crystal & symmetry & case & functional & electronic DOS in a window of about ±0.4 eV centered on the Fermi energy [states/eV per atom] \\
\hline
Ca$_2$AgIn$_5$ & I4/mmm, tetragonal & neutral In on the Ag site (InAg), 32 atoms/cell & HSE06 hybrid DFT & 0.389 \\